Computed values

| formula | symmetry | method | lattice parameter a [Å] | unit cell dimension c [Å] | ρ_calc [g/cm³] | avg. NN distance rNN [Å] |
|---|---|---|---|---|---|---|
| ordered Cd0.5Zn0.5S | P-4m2, tetragonal | r2SCAN meta-GGA | 3.957 | 5.709 | 4.494 | 2.398 |